Computed values

crystal & system & theory & remark & result \\
\hline
a-Ta2O5 (4.7 OH/nm²) bearing O-MoO2(acac)* formed by O-H* + MoO2(acac)2 → O-MoO2(acac)* + Hacac & H2 adsorbed, 1.27 nm² surface unit cell, gas-phase pressure of 10 Pa & transition-state theory on HSE06-D3(BJ)//r²SCAN+rVV10 & not checked against measurements; one patch of a glass that a learned potential made; the precursor's own reaction is doubtful; the reference surface relaxed to a lower form; the slab has a lower form & log10 of the equilibrium fractional coverage of the molecular (non-dissociated) precursor state at 250 °C, ignoring its reactions -7.6 \\
amorphous Al2O3 with 7.2 OH per nm² & reaction O-[C3H9Si]* + WF6 → O-WF5* + [C3H9Si]F at a full inhibitor layer of (dimethylamino)trimethylsilane (bound by SiMe3(NMe2) + H* → SiC3H9* + C2H7N; 2.7 per nm²), less one molecule per cell,, 1.11 nm² cell & rev-vdW-DF2//r²SCAN+rVV10 & not checked against measurements; one patch of a glass that a learned potential made; the slab has a lower form & overall reaction energy, separated reactants to separated products -0.96 eV \\
amorphous SiO2 with 4.1 OH/nm² & reaction O-[C3H9Si]* + Mo(MeCp)(CO)2(NO) → O-Mo(CO)2(NO)* + [C3H9Si]MeCp (Mo(MeCp)(CO)2(NO) = dicarbonyl(methylcyclopentadienyl)(nitrosyl)molybdenum) at a full inhibitor layer of (dimethylamino)trimethylsilane (bound by SiMe3(NMe2) + H* → SiC3H9* + C2H7N; 2.8 per nm²), less one molecule per cell,, 1.45 nm² of surface per supercell & r²SCAN+rVV10 & an unconfirmed saddle; one patch of a glass that a learned potential made; the slab has a lower form & QTAIM charge of the reacting O atom at the transition state -1.65 e; QTAIM charge of the reacting Si atom at the transition state 2.89 e; QTAIM charge of the reacting Mo atom at the transition state 1.58 e; QTAIM charge of the reacting C atom at the transition state -0.39 e \\
bare Cu(111) & reaction Ru(tmm)(CO)3 → Ru(CO)3* + tmm* (Ru(tmm)(CO)3 = tricarbonyl(trimethylenemethane)ruthenium) at a full inhibitor layer of p-toluidine (bound by toluidine → C7H8N* + ½ H2; 4.0 per nm²), less one molecule per cell,, 1.48 nm² cell & optB88-vdW//r²SCAN+rVV10 & not checked against measurements; the inhibitors move aside, over an unknown barrier & reaction energy from the separated reactants to the adsorbed products 0.04 eV \\
amorphous InGaZnO4 with 6.9 OH per nm² & bis(ethylcyclopentadienyl)ruthenium adsorbed on a full inhibitor layer of aniline (bound by aniline + OH* → C6H6N* + H2O; 4.3 per nm²), less one molecule per cell,, 1.16 nm² cell, gas at 10 Pa & transition-state theory on r²SCAN+rVV10 & not checked against measurements; crowded by its periodic images; one patch of a glass that a learned potential made; the slab has a lower form; with estimated vibrations & log10 of the equilibrium fractional coverage of the molecular (non-dissociated) precursor state at 250 °C, ignoring its reactions -6.8 \\
TiN(111) with 1 ML of O in the next N positions and H on 1/3 of the O, holding the O-MoF5* left by O-H* + MoF6 → O-MoF5* + HF & H2 adsorbed, 0.93 nm² surface unit cell, gas-phase pressure of 10 Pa & transition-state theory on rev-vdW-DF2//r²SCAN+rVV10 & not checked against measurements & log10 of the equilibrium fractional coverage of the molecular (non-dissociated) precursor state at 250 °C, ignoring its reactions -7.1 \\
hydroxylated m-ZrO2(-111) slab carrying 4.5 bridging OH per nm² & reaction Ru(acac)2(CO)2 → Ru(acac)(CO)2* + acac* (Ru(acac)2(CO)2 = bis(acetylacetonato)dicarbonylruthenium), 1.33 nm² of surface per supercell & ωB97M-V//r²SCAN+rVV10 & r2SCAN+rVV10 missed its lab check on barriers; a higher saddle may lie on the way & apparent activation energy relative to the separated reactants -0.90 eV \\
amorphous HfO2 at 6.7 OH per nm² with surface O-MoOF3* formed via O-H* + MoOF4 → O-MoOF3* + HF & reaction MoOF3* + H2 → MoHOF2* + HF, 1.19 nm² surface unit cell, gas-phase pressure of 10 Pa & transition-state theory on optB88-vdW//r²SCAN+rVV10 & not checked against measurements; an unconfirmed saddle; one patch of a glass that a learned potential made; the precursor's own reaction is doubtful; with estimated vibrations & Arrhenius activation energy of the reaction from the adsorbed state at 250 °C 1.10 eV; log10[k(250 °C)/s⁻¹] for the adsorbed precursor state reacting 1.4; decadic logarithm of the reaction probability per incident molecule at 250 °C -14.3 \\
Mo(110), with half a layer of O in threefold hollows (2×1) & MoCl5 adsorbed, 1.12 nm² cell & r²SCAN+rVV10 & includes a rearrangement of the surface; the adsorbed molecule has a nearly broken bond & Δμ per cell on adsorption (positive for positive end outward) -0.30 e Å; Δφ on adsorption 0.48 eV; zero-point energy (ZPE) contribution to the adsorption energy 0.02 eV; entropy change on adsorption (harmonic approximation, 250 °C, 1 bar) -187 J/(mol K) \\
bare (110) face of tantalum & tetrakis(dimethylamido)hafnium adsorbed, 1.23 nm² of surface per supercell & r²SCAN+rVV10 & - & molecular adsorption energy (negative if bound) -3.52 eV \\
Si0.5Ge0.5(100) carrying OH on the Si and H on the Ge of each dimer, alternately on either side of the row & tetrakis(dimethylamido)hafnium adsorbed, 1.22 nm² surface unit cell, gas-phase pressure of 10 Pa & transition-state theory on optB88-vdW//r²SCAN+rVV10 & not checked against measurements; one random arrangement of the alloy & log10 of the equilibrium fractional coverage of the molecular (non-dissociated) precursor state at 250 °C, ignoring its reactions -9.4 \\
Cu2O(100) with 5.6 bridging OH/nm² (model of native copper oxide) & reaction HfCl4 → HfCl3* + Cl* at a full inhibitor layer of bis(dimethylamino)dimethylsilane (bound by SiMe2(NMe2)2 + H* → SiC4H12N* + C2H7N; 1.4 per nm²), less one molecule per cell,, 1.43 nm² of surface per supercell & optB88-vdW//r²SCAN+rVV10 & not checked against measurements; in the adsorbed product the ligand only bridges to the surface & reaction energy from the separated reactants to the adsorbed products -1.70 eV \\
bare (0001) face of ruthenium & reaction AlH3(NMe3) → AlH2(NMe3)* + H* (AlH3(NMe3) = trihydrido(trimethylamine)aluminium) at a full inhibitor layer of (dimethylamino)trimethylsilane (bound by SiMe3(NMe2) → SiC5H14N* + ½ H2; 1.9 per nm²), less one molecule per cell,, 1.57 nm² of surface per supercell & rev-vdW-DF2//r²SCAN+rVV10 & not checked against measurements & reaction energy from the separated reactants to the adsorbed products -3.62 eV \\
a-Si3N4 (F: 4.3 nm⁻², NH: 4.3 nm⁻²) & reaction N-H* + Mo(PhEt)2 → N-Mo(PhEt)(PhEt·H)* (Mo(PhEt)2 = bis(ethylbenzene)molybdenum), 1.16 nm² surface unit cell, gas-phase pressure of 10 Pa & transition-state theory on r²SCAN+rVV10 & this method missed its lab check on sticking probabilities; a lower path may exist; crowded by its periodic images; its edge-sharing tetrahedra may be unusually reactive; one patch of a glass that a learned potential made; the slab has a lower form; with estimated vibrations & base-10 logarithm of the Arrhenius A factor for reaction from the adsorbed precursor state in s⁻¹ at 250 °C 11.1; log10[k(250 °C)/s⁻¹] for the adsorbed precursor state reacting -9.0 \\
(0001) facet of hexagonal La2O3 bearing 10.0 hydroxyl (OH) groups per square nanometer & MoO2Cl2 adsorbed on a full inhibitor layer of butanethiol (bound by BuSH + OH* → C4H9S* + H2O; 5.8 per nm²), less one molecule per cell,, 1.20 nm² of surface per supercell & transition-state theory on r²SCAN+rVV10 & not checked against measurements; the slab has a lower form; the surface has many forms, and lower ones may exist; with estimated vibrations & 250 °C rate constant for desorption as the intact molecule, as log10(k/s⁻¹) 12.8 \\
Si(100)(2×1) saturated with one NH2/H pair per dimer (all NH2 on one side of the row) & reaction N-H* + MoO2Cl2 → N-MoOCl2(OH)* at a full inhibitor layer of butanethiol (bound by BuSH + NH2* → C4H9S* + NH3; 3.4 per nm²), less one molecule per cell,, 1.18 nm² surface unit cell, gas-phase pressure of 10 Pa & transition-state theory on r²SCAN+rVV10 & not checked against measurements; with estimated vibrations & base-10 logarithm of the Arrhenius A factor for reaction from the adsorbed precursor state in s⁻¹ at 400 °C 10.1; log10[k(400 °C)/s⁻¹] for the adsorbed precursor state reacting -3.6 \\
amorphous WO3 with 4.1 OH per nm² (a model of tungsten's native oxide), carrying the product of O-H* + Mo(MeCp)(CO)2(NO) → O-Mo(CO)2(NO)* + MeCpH & reaction Mo(CO)2(NO)* + H2 → MoH(CO)2(NO)* + H* (with that H on an atom that held the fragment), 1.46 nm² surface unit cell, gas-phase pressure of 10 Pa & transition-state theory on optB88-vdW//r²SCAN+rVV10 & not checked against measurements; a lower path may exist; includes a rearrangement of the surface; one patch of a glass that a learned potential made; the path was followed in a higher electronic state; the precursor's own reaction is doubtful; the product can fall back, so it assumes a further step that takes 1 s; with estimated vibrations & lg(r_net / s⁻¹) per site, competing pathways excluded, T = 150 °C -20.4; lg(r_net / s⁻¹) per site, competing pathways excluded, T = 250 °C -18.2; lg(r_net / s⁻¹) per site, competing pathways excluded, T = 350 °C -16.7; lg(r_net / s⁻¹) per site, competing pathways excluded, T = 450 °C -15.6 \\
bare (110) face of tungsten & reaction C8H18O3P* → C8H18O2P* + O* at a full inhibitor layer of octylphosphonic acid (bound by OctPO3H2 → PC8H18O3* + ½ H2; 5.4 per nm²), 1.48 nm² of surface per supercell & r²SCAN+rVV10 & this method missed its lab check on layers' densities and losses; an unconfirmed saddle; the saddle covers only part of the step & barrier height 0.93 eV \\
bare (0001) face of cobalt & reaction CoCp(CO)2 → Co(C5H5)(CO)* + CO* (CoCp(CO)2 = dicarbonyl(cyclopentadienyl)cobalt) at a full inhibitor layer of acetylacetone (enol) (bound by Hacac → C5H7O2* + ½ H2; 2.7 per nm²), less one molecule per cell,, 1.47 nm² surface unit cell, gas-phase pressure of 10 Pa & transition-state theory on r²SCAN+rVV10 & not checked against measurements; a structure isn't fully relaxed; from a constrained structure, not a true saddle; the product can fall back, so it assumes a further step that takes 1 s; with estimated vibrations & lg(r_net / s⁻¹) per site, competing pathways excluded, T = 150 °C -0.7; lg(r_net / s⁻¹) per site, competing pathways excluded, T = 250 °C -0.5; lg(r_net / s⁻¹) per site, competing pathways excluded, T = 350 °C -0.4 \\
amorphous MoO3 surface bearing 4.1 OH groups per square nanometer, a model of the native oxide on Mo metal & reaction O-[C5H5N]* + MoO2Cl2 → O-MoOCl2(O[C5H5N])* at a full inhibitor layer of pyridine (bound by pyridine → C5H4N* + H*; 2.0 per nm²), less one molecule per cell,, 1.46 nm² surface unit cell, gas-phase pressure of 10 Pa & transition-state theory on optB88-vdW//r²SCAN+rVV10 & not checked against measurements; a lower path may exist; a structure isn't fully relaxed; from a constrained structure, not a true saddle; its electronic state is in doubt; one patch of a glass that a learned potential made; with estimated vibrations & log10[k(400 °C)/s⁻¹] for the adsorbed precursor state reacting -5.8 \\
hydroxylated wurtzite ZnO(0001), with 5.6 bridging OH per nm² & tetrakis(dimethylamido)hafnium adsorbed on a full inhibitor layer of aniline (bound by aniline + OH* → C6H6N* + H2O; 4.9 per nm²), less one molecule per cell,, 1.44 nm² cell & HSE06-D3(BJ)//r²SCAN+rVV10 & not checked against measurements; the polar slab has an unscreened field & molecular adsorption energy (negative if bound) -0.75 eV \\
pristine (110) surface of NiAl & reaction HfCp(NMe2)3 → Hf(C5H5)(NMe2)2* + NMe2* (HfCp(NMe2)3 = (cyclopentadienyl)tris(dimethylamido)hafnium), 0.92 nm² of surface per supercell & optB88-vdW//r²SCAN+rVV10 & not checked against measurements & reaction energy from the separated reactants to the adsorbed products -1.01 eV \\
native-oxide model for ruthenium consisting of a disordered RuO2 layer on Ru(0001) with 3.8 OH per square nanometre & isopropoxodimethylaluminium adsorbed, 1.57 nm² of surface per supercell & RPBE//r²SCAN+rVV10 & not checked against measurements; a lower, reacted state exists; its electronic state is in doubt; one patch of a glass that a learned potential made; the adsorbed molecule has a nearly broken bond; the reference surface relaxed to a lower form & molecular adsorption energy (negative if bound) -0.68 eV \\
Ge(100)-(2×1):H with one H per dimer atom & reaction Ge-H* + MoOCl4 → Ge-Cl* + MoHOCl3, 1.28 nm² surface unit cell, gas-phase pressure of 10 Pa & transition-state theory on HSE06-D3(BJ)//r²SCAN+rVV10 & r2SCAN+rVV10 missed its lab check on sticking probabilities & log10(k_rev/s⁻¹) at 250 °C 7.2; decadic logarithm of the reaction probability per incident molecule at 250 °C -2.4 \\
wurtzite CoO(0001) with 5.7 bridging OH per nm² (a model of cobalt's native oxide), carrying the product of O-H* + RuCpEt(CO)2 → O-RuEt(CO)2* + CpH & H2 adsorbed, 1.40 nm² cell & r²SCAN+rVV10 & - & Δμ per cell on adsorption (positive for positive end outward) 0.01 e Å; zero-point energy (ZPE) contribution to the adsorption energy 0.06 eV; entropy change on adsorption (harmonic approximation, 250 °C, 1 bar) -79 J/(mol K) \\